Calculated properties

compound; space group; case; method; remark; result
Ga₅N₂Sb₃; Cm, #8; -; GGA-PBEsol; -; D(E) averaged from about 0.4 eV below to about 0.4 eV above EF 0.183 states/eV per atom
TlLaCu₂Cl₆; R3̄, #148; -; r²SCAN; -; atomic volume 30.6 Å³ per atom
SnSiO4; Cmmm; neutral F interstitial, 24-atom cell, from the pure elements; GGA-PBEsol; -; formation energy E_f 1.25 eV
In₂Si₂O₇; Fd3̄m, #227; point defect Ga_Si, on 1 of 8 sublattice sites; GGA-PBEsol; -; "calculated widest band gap in the vicinity of the Fermi level 1.794 eV; calculated energy gap between occupied and unoccupied states 0.000 eV"
Fe₃Al₄; I4/mmm, #139; (100)-oriented surface, t_film = 4.5 Å; LDA+SOC; -; "D(E) averaged from about 0.2 eV below to about 0.2 eV above EF 1.052 states/eV per atom; maximum site-projected spin moment 2.393 μB; largest single-atom μ_orb (magnitude) 0.087 μB"
Cr₂Pt₆B; -; film with its surfaces parallel to the (111) planes, thickness ≈ 14 Å, indices referred to the ordered cell, V substituted for the outermost Cr; GGA-PBEsol; -; "⟨dNN⟩ 2.224 angstrom; height difference Δz between the highest and lowest atoms 11.63 angstrom; minimum distance d_min from a substitution site to any atom in the rest of the slab 2.699 angstrom"
BaPtGa3; I4mm; (100) surface, 8.9 Å film; GGA-PBEsol; -; E_surf 0.90 J/m²
Au₃Ag₂In; Pmmn, #59; (100)-oriented surface, t_film = 4.8 Å; r²SCAN+SOC; doubtful: it includes the strain energy of another functional's geometry; E_surf 0.77 J/m²
Ca3Pt2Ga9; C2/m; neutral Ga vacancy (5-fold site), 28-atom cell; r²SCAN; -; D(E) averaged from about 0.4 eV below to about 0.4 eV above EF 0.322 states/eV per atom
CaPS3; -; sheet; r²SCAN+D3(BJ)-ATM; -; ionization potential (IP) 7.13 eV
YMn2Al2C; P4/mmm; neutral Mn vacancy, 24-atom cell, from the pure elements; AM05; doubtful: it includes the strain energy of another functional's geometry; formation energy E_f 2.35 eV
Au₆Ag₂In; C2/m, #12; (100)-oriented surface, t_film = 8.7 Å; HISS; -; D(E) averaged from about 0.2 eV below to about 0.2 eV above EF 0.236 states/eV per atom